According to HSE06, CuCdGaTe₃ in Cm has a calculated E_g^dir of 0.87 eV, a calculated band gap including spin-orbit coupling of 0.69 eV, a D_calc of 5.78 g/cm³ and an energy above the lowest-energy combination of other phases of 22 meV atom⁻¹.

According to HSE06, InAl₂P₃ in Cc has a calculated E_g^dir of 2.50 eV and a calculated band gap including spin-orbit coupling of 2.29 eV.

At the r2SCAN+rVV10 level, HgIn₂Se₃ in Pmma shows a calculated E_g^dir of 0.83 eV.

At the HSE06 level, AgSbS in Pnma shows a calculated E_g^dir of 0.86 eV.

At the HSE06+D3 level, Ag₂InGaTe₂Se₂ in C2 shows a calculated E_g^dir of 1.24 eV, a calculated band gap including spin-orbit coupling of 1.06 eV, a D_calc of 6.03 g/cm³ and an energy above the lowest-energy combination of other phases of 26 meV atom⁻¹.

At the HSE06 level, AgCd₂InS₄ in I4̄2m shows a calculated E_g^dir of 1.77 eV, a calculated band gap including spin-orbit coupling of 1.76 eV, a D_calc of 4.76 g/cm³ and an energy above the lowest-energy combination of other phases of 1 meV atom⁻¹.

According to HSE06, CuPt-ordered GaAlAs₂ in R3m has a calculated E_g^dir of 1.69 eV, a calculated band gap including spin-orbit coupling of 1.57 eV, a D_calc of 4.46 g/cm³ and an energy above the lowest-energy combination of other phases of 3 meV atom⁻¹.

According to HSE06+D3, Li₂TiBr₆ in R3̄ has a calculated E_g^dir of 2.60 eV, a calculated band gap including spin-orbit coupling of 2.40 eV, a D_calc of 4.18 g/cm³ and an energy above the lowest-energy combination of other phases of -6 meV atom⁻¹.

According to HSE06, Ag₂CdSiTe₃Se in Cm has a calculated E_g^dir of 1.14 eV.

According to HSEsol, Cu₄Mo₅O₁₇ in P1̄ has a calculated E_g^dir of 1.87 eV, a D_calc of 5.41 g/cm³ and an energy above the lowest-energy combination of other phases of 18 meV atom⁻¹.

At the HSE06 level, Cu₃VSe₂S₂ in Cmm2 shows a calculated E_g^dir of 2.16 eV and a calculated band gap including spin-orbit coupling of 1.77 eV.

According to HSE06, stannite Ag₂ZnSnS₄ has a calculated E_g^dir of 1.40 eV, a D_calc of 4.72 g/cm³ and an energy above the lowest-energy combination of other phases of 19 meV atom⁻¹. As measured, Ag2ZnSnS4 (pirquitasite, I-4) has a density of 4.822 g/cm³ (calculated from X-ray cell, X-ray diffraction).

At the HSE06 level, CuZn₂(BC₄N₄)₃(CN)₄ in Cm shows a calculated E_g^dir of 4.24 eV.

According to HSE06, MgSn₂O₅ in Cmcm has a calculated E_g^dir of 3.76 eV and a calculated band gap including spin-orbit coupling of 3.60 eV.

At the HSE06 level, BaAlO(BO₃) in P2₁/c shows a calculated E_g^dir of 6.69 eV.

According to HSE06, CdSb₂O₆ in P3̄1m has a calculated E_g^dir of 3.97 eV, a D_calc of 6.47 g/cm³ and an energy above the lowest-energy combination of other phases of -66 meV atom⁻¹.

According to HSE06, Ca3Sc(BO3)3 in R-3 has a calculated E_g^dir of 6.38 eV.

At the HSE06 level, CaTeO₄ in Pbcn shows a calculated E_g^dir of 4.44 eV and a calculated band gap including spin-orbit coupling of 4.45 eV.

At the HSE06 level, ScNbNi₂Sn₂ in R3m shows a calculated E_g^dir of 1.36 eV and a calculated band gap including spin-orbit coupling of 0.59 eV.

At the r2SCAN level, CaO shows a calculated E_g^dir of 4.58 eV. As measured, it has a smallest direct gap of 6.88 eV (NaCl structure, 2 K, at X).

According to HSE06, scheelite-type PrAsO₄ (remark: 4f levels left out) has a calculated E_g^dir of 6.30 eV.

According to HSE06, MgBe₂Te₃ in Cc has a calculated E_g^dir of 3.13 eV and a calculated band gap including spin-orbit coupling of 2.50 eV.

According to HSE06, Li₃PS₄ in Pmn2₁ has a calculated E_g^dir of 3.91 eV.

According to HSE06, Sc4O4S3 in Amm2 has a calculated E_g^dir of 2.60 eV.